First-principles data

At the HSE06 level, a neutral Ag vacancy in BaSrPdAg in F-43m (32-atom cell, from the pure elements) (remark: doubtful: it includes the strain energy of another functional's geometry) shows a defect formation energy of 0.3 eV.
According to r2SCAN+D3(BJ), CuAgAl<sub>2</sub>Te<sub>4</sub> in I-4, no. 82 has an excess enthalpy over a mechanical mixture of I-42d CuAlTe<sub>2</sub> and I-42d AgAlTe<sub>2</sub> of 6.823 meV per atom.
At the r2SCAN+SOC level, the (101) surface of Ba2Rh in P42/mnm (7.7 Å film) shows a DOS near E<sub>F</sub> (about ±0.2 eV) of 0.904 states/eV per atom.
At the PET-OMat-S (machine-learned potential) level, a (100)-oriented CoPdNi surface in C2/m, no. 12 (15.9 Å thick film) shows a surface energy per unit area of 1.8 J m-2.
According to r2SCAN+D4, Na at the In position in indium(III) nitride (1 out of 24) has a substitution energy E<sub>sub</sub> of 3.7 eV.
According to PBEsol, a (010)-oriented potassium nitrite surface in P2<sub>1</sub>/c, no. 14 (14.3 Å thick film) has a calculated E<sub>gap</sub> of 2.2 eV.
Measurements on PrCo2B2 (I4/mmm) find a saturation moment per atom of 0.334 μB. According to MGGAC, tetragonal PrCo2B2 in #139 has a net magnetic moment μ of 0.4 μB per atom.
At the vdW-DF2 level, CsCl-type ScPd shows a DOS near E<sub>F</sub> (about ±0.4 eV) of 0.784 states/eV per atom.
At the r2SCAN+rVV10 level, a free-standing 2D crystal of CaPb<sub>2</sub>Br<sub>6</sub> in C2/m, no. 12 (layer count 1) shows an effective mass of electrons of 0.46 m_0.
According to r2SCAN+SOC, Ca substituting for Ba (site 2 of 2) in Ba3Sc2BiO9 in P-3m1 (1 in 6) has a DOS near E<sub>F</sub> (about ±0.4 eV) of 0.605 states/eV per atom.
According to r2SCAN-L, B<sub>2</sub>CV<sub>6</sub> in R-3, no. 148 has a DOS near E<sub>F</sub> (about ±0.4 eV) of 0.754 states/eV per atom.
According to PET-OMat-S (machine-learned potential), a neutral Pt vacancy in Pt<sub>2</sub>Pd<sub>4</sub>B in Fddd, no. 70 (vs. pure elements, 28 atoms/cell) has a defect formation energy of 1.3 eV.